Calculations on a C atom (bonded to H, 2 C and Hf, and to Rh of the surface) of intact adsorbed HfCp(NMe2)3 on adsorbate-free Rh (111) facet (adsorbate coverage of 1.01 per nm²) with RPBE ΔSCF on r2SCAN+rVV10 geometries (remark: its lab check passed, but had no case like this; partly dissociated, with a bond stretched by over 18%) yield a core-level C 1s binding energy (from the Fermi level, calibrated to one measured line) of 284.53 eV.